Calculated properties

Mg3RhIn3 (#194) by DFT-r2SCAN → CIELAB lightness 84, a* value 1, CIELAB yellow-blue coordinate b* -3, metric chroma C*ab 3
Hf2Ni3Cu2 (#12) by DFT-r2SCAN → CIELAB lightness 79, a* value 1, CIELAB yellow-blue coordinate b* 2, metric chroma C*ab 2
NiPdPtAu (#99) by DFT-r2SCAN → magnetic moment 0.40 μB per atom
V2I3Br3 (#6) by r²SCAN+U+rVV10 → CBM effective mass 5.20 m_0
YScO2(O2) (#8) by r²SCAN + spin-orbit coupling → band gap Eg including spin-orbit coupling (r2SCAN) 4.10 eV
Mg6Au2Al (#71) by DFT-r2SCAN → Au 5d orbital occupancy per atom 9.8, centre of gravity of the occupied Au 5d states with respect to the Fermi energy -5.51 eV, Al 3p orbital occupancy per atom 3.5, centre of gravity of the occupied Al 3p states with respect to the Fermi energy -2.72 eV
Pd4PtZn5 (#123) by DFT-r2SCAN → dNN(Pd–Zn) 2.63 angstrom, dNN(Pt–Zn) 2.66 angstrom
Ba2CeWO6 (#2) by r²SCAN+U → CBM effective mass 0.96 m_0
Rb4AuO4 (#87) by DFT-r2SCAN → average QTAIM atomic volume of Rb 25.7 Å³, average QTAIM atomic volume of Au 22.0 Å³, average QTAIM atomic volume of O 16.2 Å³
Cs3TiBr6 (#15) by r²SCAN+U+rVV10 → avg. Bader charge (Cs) 0.85 e, avg. Bader charge (Ti) 1.82 e, avg. Bader charge (Br) -0.73 e
C8H9FN6O (#2) by r²SCAN+rVV10 shifted to the HSE06 gap → direct absorption onset at α = 1 μm⁻¹ 4.17 eV, theoretical onset–gap separation (E_onset − E_gap) 0.15 eV, direct absorption onset at α = 10 μm⁻¹ 4.30 eV, linear absorption coefficient (direct transitions, 589 nm) 0.00 per μm, maximum theoretical PV efficiency for a 0.5-micrometer-thick absorber (direct absorption only) 0.0 %
Sc2Ag2Ga3 (#63) by DFT-r2SCAN → average QTAIM atomic volume of Sc 12.7 Å³, average QTAIM atomic volume of Ag 21.5 Å³, average QTAIM atomic volume of Ga 20.7 Å³
Na3Ce2AgSe6 (#12) by DFT-r2SCAN → electronic band gap at the r2SCAN level without SOC 0.77 eV
In2Ga5Al (#2) by DFT-r2SCAN → Al quadrupolar coupling magnitude 8.49 MHz, highest Al NQR frequency 2.54 MHz
CeAm4N5 (#166) by DFT-r2SCAN → V/N 15.9 Å3/atom
LaZnGa4 (Cmcm) by DFT-r2SCAN → unscreened intraband plasma energy 5.24 eV, smallest principal Drude plasma energy ħω_p 4.96 eV, position of the lowest plasmon resonance 13.36 eV, −Re(ε)/Im(ε) at a wavelength of 633 nm 0.56, solar absorptivity of the opaque material 27 %, luminous transmittance of a 10 nm thick film 16 %
TmSbO4 (#14) by DFT-r2SCAN → electron effective mass along b 0.44 m_0, electron effective mass at 3° from c* 0.51 m_0, me* (3° from [100]) 0.56 m_0
CoPdGa2 (P4/mmm) by DFT-r2SCAN → avg. Bader charge (Co) -0.29 e, avg. Bader charge (Pd) -0.56 e, avg. Bader charge (Ga) 0.42 e
Ti2NbZn6 (#191) by DFT-r2SCAN → mean combined spin moment of each Ti atom and the polarization it induces 0.53 μ_B
KNpB12 (#225) by DFT-r2SCAN → Np-site μ_spin magnitude (incl. SOC) 3.58 μ_B
CsAlP2Se7 (#5) by r²SCAN + spin-orbit coupling → magnitude of the valence-band spin splitting 15 meV, conduction band spin-splitting energy 13 meV, k-linear conduction-band spin-splitting coefficient 0.30 eV Å
K3Sr2WO6 (#2) by r²SCAN+U → CBM effective mass 1.30 m_0
Ta3SeI4Br3 (P3m1) by DFT-r2SCAN → electronic band gap at the r2SCAN level without SOC 0.94 eV
Eu2YbTaO6 (#12) by DFT-r2SCAN → average QTAIM atomic volume of Eu 17.6 Å³, average QTAIM atomic volume of Yb 12.5 Å³, average QTAIM atomic volume of Ta 8.9 Å³, average QTAIM atomic volume of O 13.6 Å³
YRhIn (#62) by DFT-r2SCAN → DOS(EF) 0.51 per eV per atom
Sc3PtAu2In3 (#189) by DFT-r2SCAN → N(EF) including spin-orbit coupling 0.36 per eV per atom
Ba2SrZn2 (P4/mbm) by DFT-r2SCAN → orbital-resolved DOS at EF for Ba 5d (eV⁻¹ per Ba atom) 0.90, orbital-resolved DOS at EF for Sr 4d (eV⁻¹ per Sr atom) 0.54, orbital-resolved DOS at EF for Zn 3d (eV⁻¹ per Zn atom) 0.003
MgCdSi2P4 (#82) by DFT-r2SCAN → elastic constant C11 127 GPa, elastic constant C12 57.0 GPa, elastic constant C13 66.2 GPa, elastic constant C33 100 GPa, elastic constant C44 56.4 GPa, elastic constant C66 49.3 GPa
Ca2MgAu4Sn3 (#115) by DFT-r2SCAN → hyperbolic window width 0.00 eV, mean ε2 over 800–2500 nm (interband only, no Drude term) 26
Ba2Ca6Rh (Fm-3m) by DFT-r2SCAN → avg. Bader charge (Ba) 0.61 e, avg. Bader charge (Ca) 0.40 e, avg. Bader charge (Rh) -3.65 e
Ba3Au2Zn3 (Cmcm) by DFT-r2SCAN → ε″ (interband, 0.5 eV) 83, ε″ (interband, 0.75 eV) 51, ε″ (interband, 1 eV) 38, ε″ (interband, 1.25 eV) 27, ε″ (interband, 1.5 eV) 18, ε″ (interband, 2 eV) 9.6
La2PdGa7 (#115) by DFT-r2SCAN → CIELAB lightness 83, a* value 1, CIELAB yellow-blue coordinate b* 3, metric chroma C*ab 3